DFT results

| Compound | Space group | System | Theory | Remark | Result |
|---|---|---|---|---|---|
| Ti2AlC | P63/mmc | O trapped at a vacancy of C, oxygen with 6 Ti in its first coordination shell | r²SCAN | - | O LVM energy (lowest of 3 modes, fixed host) 51 meV; second-lowest of the three local vibrational mode energies of O (host atoms fixed) 60 meV; energy of the highest of the three local vibrational modes of O in a frozen host lattice 60 meV |
| titanium | P63/mmc | O trapped at a vacancy, oxygen with 5 Ti in its first coordination shell | r²SCAN | - | O LVM energy (lowest of 3 modes, fixed host) 47 meV; second-lowest of the three local vibrational mode energies of O (host atoms fixed) 59 meV; energy of the highest of the three local vibrational modes of O in a frozen host lattice 60 meV |
| pentatitanium trisilicide | P63/mcm | O trapped at a vacancy of Si, oxygen with 3 Ti in its first coordination shell | r²SCAN | - | O LVM energy (lowest of 3 modes, fixed host) 37 meV; second-lowest of the three local vibrational mode energies of O (host atoms fixed) 38 meV; energy of the highest of the three local vibrational modes of O in a frozen host lattice 46 meV |
| copper dialuminide | I4/mcm | O diffusing interstitially, highest-energy TS for 3D migration, O coordination: 2 Al + 2 Cu | r²SCAN | - | lower local-mode energy ħω_⊥ of oxygen transverse to the path (frozen host) 20 meV; upper local-mode energy ħω_⊥ of oxygen transverse to the path (frozen host) 97 meV |
| tungsten monocarbide | P-6m2 | O trapped at a vacancy of W, O coordinated by 5 W and 1 C, host C displaced from the lattice sites | r²SCAN | - | O LVM energy (lowest of 3 modes, fixed host) 55 meV; second-lowest of the three local vibrational mode energies of O (host atoms fixed) 57 meV; energy of the highest of the three local vibrational modes of O in a frozen host lattice 60 meV |
| Ni2Al3 | P-3m1 | O diffusing interstitially, highest-energy TS for 3D migration, O coordination: 3 Al + 2 Ni | r²SCAN | - | lower local-mode energy ħω_⊥ of oxygen transverse to the path (frozen host) 72 meV; upper local-mode energy ħω_⊥ of oxygen transverse to the path (frozen host) 82 meV |
| Ni3Al | Pm-3m | O migration by the interstitial mechanism, at the highest saddle for diffusion in three dimensions, O next to 1 Al and 3 Ni | r²SCAN | run without spin, though r2SCAN would give the crystal moments | lower local-mode energy ħω_⊥ of oxygen transverse to the path (frozen host) 75 meV; upper local-mode energy ħω_⊥ of oxygen transverse to the path (frozen host) 79 meV |
| aluminium | Fm-3m | O at an interstitial site, ground-state configuration, O adjacent to 4 Al | r²SCAN | - | O LVM energy (lowest of 3 modes, fixed host) 57 meV; second-lowest of the three local vibrational mode energies of O (host atoms fixed) 57 meV; energy of the highest of the three local vibrational modes of O in a frozen host lattice 57 meV |
| Ti2N | P42/mnm | O trapped at a vacancy of N, O next to 6 Ti | r²SCAN | - | O LVM energy (lowest of 3 modes, fixed host) 56 meV; second-lowest of the three local vibrational mode energies of O (host atoms fixed) 60 meV; energy of the highest of the three local vibrational modes of O in a frozen host lattice 60 meV |
| Ru2Al3 | I4/mmm | O diffusing interstitially, highest TS for 2D diffusion in the (001) plane, O coordination: 4 Al + 2 Ru | r²SCAN | - | lower local-mode energy ħω_⊥ of oxygen transverse to the path (frozen host) 40 meV; upper local-mode energy ħω_⊥ of oxygen transverse to the path (frozen host) 75 meV |
| dinickel silicide | Pnma | O diffusing interstitially, highest-energy TS for 3D migration, O coordination: 1 Si + 2 Ni | r²SCAN | - | lower local-mode energy ħω_⊥ of oxygen transverse to the path (frozen host) 53 meV; upper local-mode energy ħω_⊥ of oxygen transverse to the path (frozen host) 90 meV |
| platinum | Fm-3m | O diffusing interstitially, highest saddle point along the three-dimensional migration path, O with 4 Pt in its first coordination shell | r²SCAN | run without spin, though r2SCAN would give the crystal moments | lower local-mode energy ħω_⊥ of oxygen transverse to the path (frozen host) 50 meV; upper local-mode energy ħω_⊥ of oxygen transverse to the path (frozen host) 73 meV |